Relaxed structures from a DFT study of interstitial C near the interface of nitrided SiO2 on the polar faces of 4H-SiC

They can include metastable forms and reference structures, such as a clean host or a free molecule. Learned potentials proposed many of the starting structures, and made any amorphous part.

A periodic cell (C167H6N26O124Si244, charge +2), relaxed in HSE06:
567
Lattice="10.6704 11.089 0 -11.524 11.089 0 -0.4669 -0.38 26.8402" pbc="T T T"
C -3.532 11.788 0.569
C 7.562 11.787 0.562
C 3.289 7.29 0.709
C 0.206 7.944 0.698
C -9.492 13.147 0.731
C 1.608 13.15 0.739
C 2.863 18.377 0.707
C -0.22 19.029 0.695
C -0.968 2.937 0.82
C -4.759 6.515 0.769
C -1.391 14.026 0.828
C -5.184 17.604 0.77
C 1.216 5.058 0.887
N -2.721 8.786 0.918
N 8.374 8.784 0.917
N -5.689 9.564 0.9
N 5.405 9.566 0.9
N -0.55 10.97 0.931
N 10.545 10.967 0.924
C 0.789 16.145 0.896
N -1.848 5.823 1.035
N -8.645 10.247 0.968
N 2.45 10.25 0.974
N -6.514 12.465 0.954
N 4.58 12.466 0.957
N -4.425 14.696 1.003
N 6.669 14.696 1.001
N -7.327 15.373 1.003
N 3.768 15.372 1.008
N -2.275 16.91 1.04
Si -6.069 7.852 1.304
Si 5.027 7.853 1.304
Si 1.992 8.549 1.349
Si -1.049 9.287 1.319
Si -3.991 10.007 1.278
Si 7.103 10.006 1.276
Si -1.792 12.222 1.333
Si 9.303 12.221 1.325
Si 1.566 19.636 1.347
Si -1.477 20.373 1.313
Si 0.766 3.33 1.44
Si 2.947 5.517 1.444
Si -3.05 7.076 1.422
Si -6.956 10.757 1.385
Si 4.139 10.758 1.389
Si -9.946 11.411 1.376
Si 1.152 11.414 1.384
Si -4.839 12.99 1.373
Si 6.256 12.99 1.371
Si -7.763 13.677 1.382
Si 3.334 13.678 1.391
Si 2.52 16.604 1.45
Si -3.477 18.163 1.426
Si -2.321 4.135 1.452
Si -0.16 6.249 1.485
Si 0.341 14.419 1.452
Si -2.746 15.223 1.457
Si -5.679 15.866 1.458
Si 5.416 15.866 1.46
Si -0.587 17.336 1.489
C -6.105 7.772 3.22
C 4.993 7.774 3.218
C 1.99 8.498 3.248
C -0.971 9.241 3.233
C -3.966 10.03 3.208
C 7.128 10.029 3.204
C -1.839 12.224 3.24
C 9.256 12.222 3.23
C 1.565 19.584 3.246
C -1.398 20.325 3.227
C 0.746 3.334 3.308
C -2.266 4.088 3.318
C 2.882 5.565 3.312
C -0.12 6.289 3.336
C -3.119 7.057 3.297
C -6.955 10.733 3.27
C 4.141 10.735 3.275
C -9.946 11.468 3.266
C 1.151 11.47 3.276
C -4.811 12.945 3.265
C 6.283 12.946 3.264
C -7.811 13.681 3.277
C 3.285 13.681 3.288
C 0.32 14.422 3.322
C -2.69 15.176 3.326
C -5.666 15.918 3.324
C 5.428 15.917 3.327
C 2.455 16.652 3.32
C -0.547 17.375 3.343
C -3.545 18.145 3.303
Si 0.299 1.605 3.892
Si 2.453 3.83 3.921
Si -0.55 4.561 3.931
Si -3.54 5.33 3.933
Si 4.583 6.064 3.916
Si 1.59 6.788 3.919
Si -1.408 7.54 3.916
Si -4.399 8.299 3.871
Si 6.697 8.299 3.871
Si -7.388 9.006 3.873
Si 3.708 9.006 3.875
Si 0.722 9.742 3.89
Si -2.258 10.489 3.863
Si 8.838 10.487 3.854
Si -5.248 11.23 3.89
Si 5.849 11.23 3.891
Si -8.238 11.959 3.901
Si 2.859 11.96 3.911
Si -0.127 12.694 3.906
Si -3.116 13.442 3.907
Si 7.98 13.442 3.9
Si -6.098 14.179 3.909
Si 4.998 14.178 3.916
Si 2.026 14.919 3.934
Si -0.976 15.649 3.942
Si -3.966 16.416 3.939
Si 4.155 17.153 3.922
Si 1.163 17.876 3.922
Si -1.834 18.626 3.92
Si 0.295 20.828 3.88
C 0.298 1.61 5.785
C 2.445 3.837 5.805
C -0.55 4.571 5.811
C -3.542 5.327 5.814
C 4.579 6.065 5.803
C 1.586 6.794 5.809
C -1.411 7.541 5.804
C -4.403 8.285 5.78
C 6.693 8.284 5.78
C -7.388 9.006 5.781
C 3.709 9.005 5.784
C 0.727 9.744 5.794
C -2.261 10.487 5.775
C 8.834 10.481 5.761
C -5.25 11.228 5.792
C 5.847 11.228 5.793
C -8.236 11.964 5.795
C 2.861 11.965 5.809
C -0.127 12.7 5.805
C -3.112 13.441 5.804
C 7.983 13.442 5.793
C -6.093 14.184 5.798
C 4.999 14.183 5.81
C 2.017 14.925 5.824
C -0.974 15.658 5.828
C -3.964 16.411 5.824
C 4.148 17.153 5.814
C 1.159 17.881 5.816
C -1.834 18.625 5.811
C 0.298 20.827 5.779
Si 0.734 3.337 6.407
Si -2.265 4.086 6.405
Si 2.874 5.565 6.414
Si -0.129 6.306 6.41
Si -3.119 7.053 6.418
Si -6.103 7.788 6.415
Si 4.992 7.786 6.417
Si 2.007 8.515 6.424
Si -0.98 9.261 6.415
Si -3.97 10.001 6.407
Si 7.128 10 6.404
Si -6.958 10.732 6.409
Si 4.141 10.728 6.413
Si -9.945 11.463 6.394
Si 1.155 11.466 6.417
Si -1.834 12.206 6.412
Si 9.262 12.201 6.391
Si -4.821 12.949 6.415
Si 6.28 12.95 6.417
Si -7.799 13.691 6.409
Si 3.294 13.688 6.428
Si 0.308 14.425 6.425
Si -2.689 15.169 6.421
Si -5.675 15.914 6.42
Si 5.425 15.915 6.422
Si 2.443 16.654 6.428
Si -0.552 17.392 6.421
Si -3.548 18.141 6.418
Si 1.58 19.608 6.417
Si -1.408 20.351 6.407
C -1.41 1.108 8.273
C 0.734 3.341 8.292
C -2.271 4.093 8.28
C -5.248 4.826 8.314
C 2.875 5.566 8.294
C -0.135 6.313 8.289
C -3.117 7.049 8.314
C -6.105 7.782 8.31
C 4.99 7.781 8.311
C -9.092 8.519 8.319
C 2.004 8.515 8.325
C -0.979 9.264 8.311
C -3.972 9.999 8.303
C 7.125 9.998 8.302
C -6.96 10.731 8.309
C 4.139 10.728 8.314
C -9.942 11.459 8.277
C 1.158 11.469 8.314
C -1.832 12.207 8.307
C -4.822 12.954 8.307
C 6.278 12.955 8.31
C -7.794 13.696 8.289
C 3.292 13.692 8.325
C 0.308 14.429 8.322
C -2.69 15.173 8.311
C -5.68 15.913 8.311
C 2.44 16.653 8.324
C -0.554 17.395 8.316
C -3.547 18.139 8.314
C -1.407 20.355 8.304
Si -1.005 2.842 8.859
Si -3.963 3.596 8.929
Si 1.161 5.1 8.884
Si -1.829 5.808 8.928
Si 6.265 6.55 8.935
Si -4.823 6.553 8.937
Si -7.808 7.293 8.938
Si 0.29 8.023 8.948
Si -2.687 8.776 8.934
Si 8.41 8.78 8.93
Si -5.679 9.502 8.937
Si 5.42 9.495 8.94
Si -8.669 10.246 8.944
Si -11.641 10.992 8.925
Si -0.546 10.981 8.939
Si -3.545 11.721 8.928
Si 7.561 11.721 8.927
Si -6.533 12.459 8.93
Si 4.575 12.452 8.928
Si -9.492 13.172 8.88
Si 1.587 13.186 8.931
Si -1.411 13.934 8.908
Si -4.404 14.682 8.922
Si -7.386 15.419 8.94
Si 3.726 15.422 8.938
Si 0.729 16.166 8.921
Si -2.265 16.903 8.921
Si -0.134 19.125 8.933
Si 3.285 7.281 8.951
Si 2.432 10.235 8.952
C -1.013 2.841 10.709
C 1.162 5.112 10.747
C -9.481 13.161 10.742
C -3.957 3.602 10.826
C -1.826 5.806 10.831
C -4.821 6.552 10.836
C -7.814 7.295 10.849
C -2.686 8.785 10.829
C 8.412 8.789 10.826
C -5.687 9.491 10.839
C 5.414 9.485 10.843
C -11.634 11.002 10.832
C -0.539 10.99 10.843
C -3.546 11.728 10.823
C 7.562 11.727 10.826
C 4.575 12.448 10.828
C -6.539 12.46 10.826
C -1.411 13.939 10.807
C -4.405 14.687 10.82
C 0.728 16.172 10.834
C -2.263 16.903 10.827
C -5.257 17.637 10.832
C -0.145 19.131 10.845
C 3.277 7.271 10.858
C 0.277 8.019 10.858
C -8.676 10.24 10.858
C 2.426 10.229 10.861
C 1.589 13.187 10.85
C -7.386 15.42 10.85
C 3.73 15.425 10.852
Si 0.73 3.34 11.136
Si -1.388 1.154 11.428
Si -2.226 4.069 11.431
Si -3.103 7.053 11.43
Si -3.983 10.001 11.443
Si 7.115 10.009 11.446
Si -1.835 12.208 11.429
Si -4.839 12.961 11.428
Si 6.286 12.968 11.433
Si 3.314 13.685 11.412
Si 0.295 14.429 11.354
Si -2.7 15.168 11.386
Si 2.446 16.667 11.428
Si -0.563 17.414 11.428
Si -3.554 18.156 11.418
Si -5.213 4.832 11.47
Si 2.837 5.543 11.485
Si -0.122 6.278 11.486
Si -6.1 7.765 11.483
Si 4.977 7.754 11.487
Si -9.111 8.519 11.471
Si 1.982 8.489 11.479
Si -0.984 9.274 11.471
Si -6.961 10.735 11.451
Si 4.141 10.719 11.455
Si -9.938 11.494 11.495
Si 1.161 11.453 11.504
Si -7.827 13.694 11.454
Si -5.679 15.919 11.466
Si -1.415 20.392 11.462
C 0.733 3.332 12.859
C -1.367 1.181 13.326
C -2.188 4.055 13.35
C -3.096 7.067 13.294
C -4.003 10.009 13.328
C 7.104 10.021 13.332
C -6.966 10.72 13.34
C 4.136 10.716 13.345
C -1.832 12.232 13.307
C -4.852 12.98 13.294
C 6.271 12.977 13.302
C 3.32 13.693 13.346
C 0.299 14.445 13.322
C -2.691 15.159 13.322
C -3.549 18.168 13.283
C -5.173 4.842 13.386
C 2.816 5.501 13.423
C -0.131 6.253 13.441
C -6.121 7.737 13.408
C 4.958 7.725 13.409
C -9.13 8.494 13.355
C 1.966 8.472 13.363
C -0.993 9.309 13.38
C -7.842 13.704 13.361
C -5.646 15.927 13.381
C 2.443 16.652 13.391
C -0.578 17.424 13.402
C -1.421 20.429 13.372
C -9.936 11.51 13.485
C 1.17 11.466 13.458
Si 2.033 14.916 13.607
Si -1 15.687 13.662
Si 0.358 1.847 13.886
Si -2.677 2.365 13.922
Si 2.206 3.738 13.877
Si -0.37 4.385 13.892
Si -3.409 5.342 13.919
Si -7.41 8.998 13.918
Si 3.674 8.981 13.924
Si -2.321 10.526 13.939
Si 8.794 10.578 13.938
Si -5.279 11.254 13.94
Si 5.829 11.258 13.942
Si -3.143 13.429 13.912
Si -3.926 16.459 13.904
Si -1.898 18.736 13.941
Si -1.419 7.58 13.96
Si -4.391 8.271 13.964
Si 6.676 8.285 13.962
Si -8.195 11.985 13.998
Si 2.904 11.957 13.997
Si -0.144 12.699 13.972
Si -6.12 14.22 13.986
Si 5.059 14.23 13.996
Si -6.487 5.994 14.056
Si 4.53 5.966 14.056
Si 1.562 6.726 14.086
Si 0.716 9.705 14.061
Si -10.385 9.756 14.06
Si 1.144 17.859 14.061
C 0.735 3.301 15.175
H -4.385 8.268 15.444
H 6.704 8.269 15.441
O -3.133 5.463 15.53
O -7.613 8.948 15.537
O 3.477 8.948 15.543
O -3.164 13.283 15.541
O -3.567 16.54 15.499
O -2.708 2.196 15.558
O -2.566 10.741 15.564
O 8.548 10.747 15.572
O -7.89 12.062 15.618
O 3.217 12.088 15.603
N -2.037 18.869 15.65
O 4.546 5.673 15.691
N -1.594 7.786 15.668
N -5.234 11.506 15.677
N 5.874 11.511 15.68
C -0.093 13.082 15.737
N -6.158 14.197 15.742
N 4.955 14.201 15.743
O 4.114 16.755 15.68
N 0.734 9.419 15.799
N 1.223 17.874 15.82
N 0.305 20.495 15.797
N 1.636 6.794 15.861
Si -3.615 11.844 16.188
Si 7.497 11.852 16.192
H 0.72 3.272 16.263
Si -8.963 8.437 16.27
Si 2.127 8.438 16.288
Si -6.477 12.56 16.287
Si 4.635 12.562 16.287
Si -2.103 6.328 16.434
Si -2.507 17.382 16.384
O -1.1 16.492 16.505
O -0.734 5.45 16.69
Si -0.615 8.779 16.701
Si -6.512 15.586 16.735
Si 4.59 15.586 16.739
Si -1.05 19.854 16.686
C -0.016 13.61 16.818
Si 0.198 17.32 17.13
Si 0.613 6.256 17.183
O -4.975 5.182 17.704
O -2.877 6.775 17.745
O 0.033 7.683 17.716
O -5.383 16.269 17.685
O -0.428 18.714 17.671
O -8.529 8.387 17.794
O 2.572 8.461 17.811
O -1.294 9.708 17.833
O -3.609 11.956 17.762
O 7.486 11.962 17.767
H 0.043 14.044 17.789
O -7.587 15.019 17.846
O 3.493 15.004 17.827
O -3.209 17.744 17.755
O -1.712 20.77 17.828
O -6.621 12.606 17.898
O 4.475 12.606 17.896
Si -4.212 6.344 18.534
Si -4.599 17.411 18.513
O 1.159 5.653 18.605
O 6.068 7.688 18.65
O 0.694 16.703 18.566
O -5.137 7.659 18.71
O 0.256 0.668 18.843
Si -7.529 13.667 18.756
Si 3.588 13.67 18.771
O -0.085 11.708 18.889
O -9.013 13.062 18.933
O 2.118 13.055 19.026
Si -1.056 10.456 19.245
Si -1.507 21.554 19.227
Si -8.645 8.844 19.328
O -5.049 10.319 19.303
O 6.015 10.339 19.294
O -9.062 10.402 19.314
Si -3.889 11.456 19.268
Si 7.195 11.457 19.268
Si 2.502 8.827 19.367
O 2.147 10.4 19.457
Si -9.809 11.824 19.552
Si 1.348 11.791 19.643
Si -5.569 8.834 19.741
Si 5.582 8.819 19.711
O -2.501 10.843 19.772
O 8.557 10.779 19.756
O -3.638 5.788 19.925
O 3.996 8.683 19.943
O -7.166 8.786 19.949
O -4.079 16.872 19.932
Si 0.693 6.362 20.035
Si 0.246 17.438 20.008
O 0.987 18.9 20.036
O -0.943 6.2 20.123
O 1.45 7.818 20.082
O -4.112 12.796 20.132
O 7.014 12.796 20.142
O -1.383 17.26 20.107
O -6.918 13.853 20.227
O 4.238 13.896 20.217
O -0.368 9.794 20.592
O -0.796 20.909 20.569
Si -2.277 5.495 20.755
O -2.598 14.944 20.849
Si -2.719 16.57 20.756
O -2.152 3.869 20.852
O 6.272 8.459 21.114
O -4.92 8.459 21.158
O -10.073 11.943 21.155
O 1.015 11.927 21.229
Si -3.158 2.691 21.342
Si -3.614 13.77 21.337
O 1.198 5.658 21.405
O 0.769 16.749 21.38
Si -6.404 13.686 21.749
Si 4.724 13.699 21.748
Si -10.87 10.685 21.833
Si 0.21 10.653 21.87
O -4.983 14.456 21.881
O 6.144 14.462 21.896
O -2.525 6.097 22.222
O -3.485 10.398 22.153
O 7.644 10.408 22.171
O -6.086 12.154 22.184
O 5.024 12.159 22.162
O -2.948 17.178 22.222
O -2.438 1.828 22.507
Si -4.491 9.197 22.513
Si 6.639 9.196 22.488
O -2.891 12.903 22.499
O -0.546 0.072 22.774
O -9.824 9.919 22.803
O 1.249 9.884 22.843
O -1.005 11.13 22.791
O -7.536 14.204 22.758
O 3.582 14.206 22.753
Si 1.298 5.777 23.011
Si -2.563 11.4 23.008
Si 8.566 11.415 23.016
Si 0.873 16.855 22.991
O 5.341 9.8 23.225
O -5.756 9.815 23.293
O -3.751 8.136 23.428
O 7.35 8.133 23.425
O 1.846 4.369 23.544
Si -3.361 6.587 23.493
O 2.34 6.92 23.468
Si 4.872 11.307 23.531
O 1.424 15.441 23.508
Si -3.783 17.673 23.494
O 1.916 17.993 23.457
Si -6.234 11.324 23.567
O -4.693 5.691 23.691
O -5.112 16.774 23.694
O -0.51 17.182 23.749
O -0.089 6.107 23.757
O -7.792 11.294 23.902
O 3.311 11.283 23.865
Si 3.192 3.657 24.043
Si 2.77 14.744 24.03
Si 2.048 10.347 24.182
Si -9.06 10.353 24.172
O -2.923 11.088 24.571
O 8.216 11.101 24.581
O -6.514 7.31 24.688
O 4.591 7.303 24.692
O 4.208 4.669 24.789
Si -5.804 5.859 24.839
Si 5.301 5.852 24.843
O -2.452 6.53 24.808
Si -8.109 7.513 24.799
Si 2.999 7.517 24.806
O 5.729 11.926 24.78
O -5.384 11.966 24.808
O 3.77 15.768 24.78
O -2.869 17.618 24.804
O -8.548 9.041 24.936
O 2.583 9.05 24.957
Si -0.969 6.045 25.112
O -10.013 11.222 25.137
O -8.876 13.624 25.075
O 2.228 13.628 25.07
Si -1.387 17.128 25.108
O -0.049 2.164 25.233
O 1.108 11.226 25.15
O -0.466 13.25 25.241
O -2.822 2.357 25.37
O -3.235 13.441 25.373
O -1.12 4.468 25.494
Si -3.919 11.949 25.529
Si 7.185 11.943 25.521
O -1.539 15.554 25.497
Si 1.429 1.654 25.691
Si 1.014 12.746 25.698
Si -1.361 2.909 25.841
Si -1.778 13.994 25.848
O 2.548 6.707 26.147
O -0.298 7.137 26.147
O 2.12 17.794 26.145
O -0.718 18.218 26.145
O -4.995 5.869 26.231
O -5.411 16.958 26.233
H 0.789 4.685 26.638
H 0.362 15.769 26.647
